Simulation summary

When the reaction Ti(cyclo[CCHCHCHCHCH])(C6H6)* → Ti(C6H6)* + cyclo[CCHCHCHCHCH]* on Si/Ti-terminated C54-TiSi2(131) (axes a < b < c) is calculated with optB88-vdW//rev-vdW-DF2 (remark: the same calculation in rev-vdW-DF2 missed its lab check), the energy barrier for the surface reaction from the adsorbed initial state is 0.80 eV.
When H scission step BHOC(CH3)(CHC(CH3)(O))* → BOC(CH3)(CHC(CH3)(O))* + H* on the (111) facet of Mo is calculated with rev-vdW-DF2 (remark: this method missed its lab check), the energy barrier for the surface reaction from the adsorbed initial state is 0.22 eV.
When the reaction CH3C(CH3)CH3* → CH3C(CH2)CH3* + H* on Hf/N-terminated HfN(100) is calculated with rev-vdW-DF2 (remark: this method missed its lab check), the energy barrier for the surface reaction from the adsorbed initial state is 1.36 eV.
When decomposition of adsorbed OCCH2CC(O)O to adsorbed CH2CC(O)O and adsorbed CO on the Ir(100) surface is calculated with r²SCAN+rVV10//rev-vdW-DF2 (remark: the same calculation in rev-vdW-DF2 missed its lab check), the energy barrier for the surface reaction from the adsorbed initial state is 0.78 eV.
We ran rev-vdW-DF2 on SiH3Cl(ads) → SiH3(ads) + Cl(ads) on tetragonal MoSi2(112) (Si termination, Cl precoverage 8.1 nm⁻²) (1.24 nm² cell) (remark: this method missed its lab check on clean surfaces' barriers; the surface itself rearranges; the layer has a lower arrangement that the search missed; may include a further rebuilding of the surface) and found that its energy barrier for the surface reaction from the adsorbed initial state is 2.41 eV.
When the reaction cyclo[CH2CH2CH2CHCH]* → cyclo[CH2CH2CHCHCH]* + H* on Al-terminated D023-ZrAl3(110) is calculated with r²SCAN+rVV10//rev-vdW-DF2 (remark: the same calculation in rev-vdW-DF2 missed its lab check), the energy barrier for the surface reaction from the adsorbed initial state is 1.07 eV and the transition-state energy referenced to the vapour-phase reactant is 0.08 eV.
We ran r²SCAN+rVV10//rev-vdW-DF2 on the decomposition of chemisorbed or physisorbed SiH3CH2CHCH2 to surface-bound SiH2CH2CHCH2 and H on Co/Si-terminated CoSi2(110) (remark: the same calculation in rev-vdW-DF2 missed its lab check; it probably has a faster way to split; the saddle is mainly another motion than the bond's breaking) and found that its energy barrier for the surface reaction from the adsorbed initial state is 0.55 eV and its transition-state energy referenced to the vapour-phase reactant is -0.98 eV.
We ran RPBE//rev-vdW-DF2 on the reaction Al(CH3CH(CH2)CH3)2(hfac)* → Al(CH3CH(CH2)CH3)(hfac)* + CH3CH(CH2)CH3* on Al/Cu-terminated η2-CuAl(001) (axes b < c < a) (hfac: hexafluoroacetylacetonate) (remark: an earlier saddle may be higher) and found that its energy barrier for the surface reaction from the adsorbed initial state is 0.22 eV and its transition-state energy referenced to the vapour-phase reactant is -0.34 eV.
We ran r²SCAN+rVV10//rev-vdW-DF2 on the reaction Rh(acac)(cod)* → Rh(cod)* + acac* on Rh(211) precovered with 7.9 NH per nm² (1.78 nm² cell, acac: acetylacetonate, cod: 1,5-cyclooctadiene) (remark: the same calculation in rev-vdW-DF2 missed its lab check on clean surfaces' barriers; the slab's lower magnetic state isn't used) and found that its energy barrier for the surface reaction from the adsorbed initial state is 0.96 eV.
We ran optB88-vdW//rev-vdW-DF2 on SiF* + * → F* + Si* on Pt(111), with * a surface site (remark: the same calculation in rev-vdW-DF2 missed its lab check; the saddle has no imaginary mode on a rigid slab; the top lies below the separated reactants or products) and found that its energy barrier for the surface reaction from the adsorbed initial state is 2.37 eV.
When the reaction Ru(CH3)Cp(CO)2* → Ru(CH3)Cp(CO)* + CO* on Ru(0001) precovered with 10.1 O per nm² (1.59 nm² cell) is calculated with r²SCAN+rVV10//rev-vdW-DF2 (remark: the same calculation in rev-vdW-DF2 missed its lab check on clean surfaces' barriers), the energy barrier for the surface reaction from the adsorbed initial state is 0.16 eV, the transition-state energy referenced to the vapour-phase reactant is -1.67 eV and the change in transition-state energy from the clean surface, with both energies relative to the gas is 1.46 eV.
When the SiHCl3* → SiHCl2* + Cl* step on a CoSi(100) slab with Co/Si termination and 1.3 iPr-amd per nm² already adsorbed (1.56 nm² cell, iPr-amd: N,N'-diisopropylacetamidinate) is calculated with optB88-vdW//rev-vdW-DF2 (remark: the same calculation in rev-vdW-DF2 missed its lab check on clean surfaces' barriers; the saddle is mainly another motion than the bond's breaking), the energy barrier for the surface reaction from the adsorbed initial state is 0.17 eV and the activation energy of the reverse reaction from the separately adsorbed products is 1.66 eV.
When the reaction SiCH3* → CH3* + Si* on Si-terminated NbSi2(10-12) precovered with 9.8 C per nm² (1.53 nm² cell) is calculated with optB88-vdW//rev-vdW-DF2 (remark: the same calculation in rev-vdW-DF2 missed its lab check on clean surfaces' barriers; the surface itself rearranges; the layer rearranges into a lower form than its reference; the layer has a lower arrangement that the search missed; counts from the reactant's rearranged layer; the top may be too high, as its layer is in a higher form than the reactant's; the search may have missed a lower arrangement of the layer; may include a further rebuilding of the surface; the layer is metastable), the energy barrier for the surface reaction from the adsorbed initial state is 1.73 eV.
When the reaction AlH3(N(CH3)3)* → AlH3* + N(CH3)3* on Al/Ni-terminated NiAl(110) precovered with 3.7 (Cp) per nm² (1.64 nm² cell) is calculated with optB88-vdW//rev-vdW-DF2 (remark: the same calculation in rev-vdW-DF2 missed its lab check on clean surfaces' barriers; the layer rearranges into a higher form than its reference, and a lower one may exist; only an estimate, as no saddle converged), the energy barrier for the surface reaction from the adsorbed initial state is 0.84 eV.
We ran r²SCAN+rVV10//rev-vdW-DF2 on the reaction H2* → 2 H* on Ni/Si-terminated NiSi(111) precovered with 1.9 (EtCp) per nm² (1.54 nm² cell) (remark: the same calculation in rev-vdW-DF2 missed its lab check on clean surfaces' barriers) and found that its energy barrier for the surface reaction from the adsorbed initial state is 0.20 eV and its activation energy of the reverse reaction from the separately adsorbed products is 1.58 eV.
We ran rev-vdW-DF2 on PH2* → PH* + H* on the Al-terminated Ni2Al3(10-11) surface (remark: this method missed its lab check) and found that its energy barrier for the surface reaction from the adsorbed initial state is 0.85 eV.